Computed values

BaLaO₄B (P-6m2) by r2SCAN → density 5.27 g/cm³, energy above competing phases -7 meV/atom, cohesive energy 6.63 eV/atom
B2 AgMg by PBE → density 5.91 g/cm³, energy above competing phases -70 meV/atom, cohesive energy 2.26 eV/atom, states at Fermi level 0.29 per eV per atom; vs experiment: density = 6.07 g/cm³ (beta', single crystal, 200 K)